Calculated properties

According to PET-OMat-S (machine-learned potential), N incorporated on the S sublattice (8-fold site) in Rb6HgS4 (space group P6_3mc) (1 in 16) has a substitution energy of 4.67 eV.
According to DFT-r2SCAN, Sb incorporated on the Si sublattice in Cu2HgSiS3Te (space group Cm) (1 in 4) has an a-axis length of 8.013 angstrom, a b lattice parameter of 7.997 angstrom, a c of 6.762 angstrom, a ⟨dNN⟩ (dopant site, 3-fold coordination) of 2.577 angstrom and a per-atom volume change ΔV/V0 of 2.679 %.